Computed values

DFT (r2SCAN) gives orthorhombic Ni2SnP (space group Pnma, No. 62) a bare conduction-electron plasma energy Ep of 4.54 eV, a smallest principal Drude plasma energy ħω_p of 3.23 eV, a lowest bulk plasmon energy of 18.65 eV, a plasmonic figure of merit −ε′/ε″ at 633 nm of 0.20, a solar absorptance at zero transmittance of 39 % and a light transmittance τv of a 10 nm layer of 25 %.
DFT (r2SCAN) gives tetragonal V3Cr2 (space group I4/mmm, No. 139) a bare conduction-electron plasma energy Ep of 6.22 eV, a smallest principal Drude plasma energy ħω_p of 5.22 eV, a lowest bulk plasmon energy of 10.61 eV, a solar absorptance at zero transmittance of 39 %, a light transmittance τv of a 10 nm layer of 14 % and a bandwidth of hyperbolic dispersion of 0.00 eV.
r²SCAN+rVV10 predicts that tetragonal BaMgRuP (space group P4/nmm, No. 129) has a bare conduction-electron plasma energy Ep of 3.77 eV, a smallest principal Drude plasma energy ħω_p of 1.31 eV, a lowest bulk plasmon energy of 9.58 eV, a plasmonic figure of merit −ε′/ε″ at 633 nm of 0.23, a solar absorptance at zero transmittance of 47 % and a light transmittance τv of a 10 nm layer of 47 %.
DFT (r2SCAN) predicts that tetragonal Sc2MgPd (space group P4/mmm, No. 123) has a bare conduction-electron plasma energy Ep of 3.81 eV, a smallest principal Drude plasma energy ħω_p of 3.39 eV, a lowest bulk plasmon energy of 11.71 eV, a plasmonic figure of merit −ε′/ε″ at 633 nm of 0.24, a solar absorptance at zero transmittance of 42 % and a light transmittance τv of a 10 nm layer of 35 %.
DFT (r2SCAN) gives BaPt2 (space group Fd-3m) a bare conduction-electron plasma energy Ep of 3.37 eV, a lowest bulk plasmon energy of 11.67 eV, a solar absorptance at zero transmittance of 47 %, a light transmittance τv of a 10 nm layer of 19 % and a mean imaginary dielectric constant ε₂ due to interband transitions at wavelengths of 800 to 2500 nm of 22.
DFT (r2SCAN) predicts that tetragonal Sn8Bi (space group I4/mmm, No. 139) has a bare conduction-electron plasma energy Ep of 9.48 eV, a smallest principal Drude plasma energy ħω_p of 8.99 eV, a lowest bulk plasmon energy of 13.21 eV, a plasmonic figure of merit −ε′/ε″ at 633 nm of 1.8, a solar absorptance at zero transmittance of 13 % and a light transmittance τv of a 10 nm layer of 12 %.
DFT (r2SCAN) predicts that hexagonal LaPdCu (space group P-6m2, No. 187) has a bare conduction-electron plasma energy Ep of 4.04 eV, a smallest principal Drude plasma energy ħω_p of 3.43 eV, a lowest bulk plasmon energy of 9.70 eV, a solar absorptance at zero transmittance of 44 %, a light transmittance τv of a 10 nm layer of 27 % and a bandwidth of hyperbolic dispersion of 0.00 eV.
r²SCAN+rVV10 gives monoclinic ZrTa2Se6 (space group C2/m, No. 12) a bare conduction-electron plasma energy Ep of 3.64 eV, a smallest principal Drude plasma energy ħω_p of 1.27 eV, a lowest bulk plasmon energy of 20.18 eV, a plasmonic figure of merit −ε′/ε″ at 633 nm of 0.06, a solar absorptance at zero transmittance of 59 % and a light transmittance τv of a 10 nm layer of 58 %.
DFT (r2SCAN) gives tetragonal Mg5Pt4Sn (space group P4/mmm, No. 123) a bare conduction-electron plasma energy Ep of 6.48 eV, a smallest principal Drude plasma energy ħω_p of 5.70 eV, a lowest bulk plasmon energy of 14.49 eV, a plasmonic figure of merit −ε′/ε″ at 633 nm of 0.91, a solar absorptance at zero transmittance of 26 % and a light transmittance τv of a 10 nm layer of 24 %.
DFT (r2SCAN) predicts that Ti7Al (space group Fm-3m) has a bare conduction-electron plasma energy Ep of 3.28 eV, a smallest principal Drude plasma energy ħω_p of 3.17 eV, a lowest bulk plasmon energy of 16.75 eV, a plasmonic figure of merit −ε′/ε″ at 633 nm of 0.09, a solar absorptance at zero transmittance of 40 % and a light transmittance τv of a 10 nm layer of 25 %.
DFT (r2SCAN) predicts that MgRh5 (space group Cmmm) has a bare conduction-electron plasma energy Ep of 4.71 eV, a smallest principal Drude plasma energy ħω_p of 3.51 eV, a lowest bulk plasmon energy of 8.22 eV, a plasmonic figure of merit −ε′/ε″ at 633 nm of 0.67, a solar absorptance at zero transmittance of 23 % and a light transmittance τv of a 10 nm layer of 12 %.
DFT (r2SCAN) gives SrCaAl (space group Cmcm) a bare conduction-electron plasma energy Ep of 2.79 eV, a smallest principal Drude plasma energy ħω_p of 2.23 eV, a lowest bulk plasmon energy of 9.70 eV, a plasmonic figure of merit −ε′/ε″ at 633 nm of 0.67, a solar absorptance at zero transmittance of 40 % and a light transmittance τv of a 10 nm layer of 46 %.